compound, space group, functional, remark, magnetization M [Bohr magnetons per atom]
rhombohedral cobalt hexafluorozirconate, -, r²SCAN+U, -, 0.0
rubidium cadmium fluoride, "P4/mbm, no. 127", r²SCAN+rVV10, -, 0.0
yttrium monobromide, "P4/nmm, no. 129", r²SCAN+rVV10, -, 0.0
KTaSe3, P63mc, r²SCAN+rVV10, -, 0.0
NiGa intermetallic, "P213, no. 198", r²SCAN+rVV10, -, 0.0
Pd7Ag2Hg3Te4 (palladium silver mercury telluride), "P2/m, no. 10", r²SCAN+rVV10, -, 0.0
RbK3ZnO3 (rubidium potassium zinc oxide), "P1, no. 1", GGA-PBEsol, -, 0.0
NiSnSb2 (nickel tin antimonide), "Immm, no. 71", r²SCAN, -, 0.0
ThIrSi (thorium iridium silicide), "P63/mmc, no. 194", r²SCAN, -, 0.0
KF·2H2O, "Pmc21, no. 26", GGA-PBE, -, 0.0
Fe2SeS, "P-6m2, no. 187", r²SCAN, -, 0.0
LiO3, Fdd2, r²SCAN, the magnetic order is undecided, 0.0